First-principles data

[r2SCAN+D3(BJ)-ATM+SOC] cesium tetrafluoroborate (Pnma, #62), (001) surface, 11.5 Å thick film: electron affinity = 0.58 eV
[hybrid DFT (HSE06)] InAlP2 (I-42d), (110) surface, 4.0 Å film: electron affinity = 3.44 eV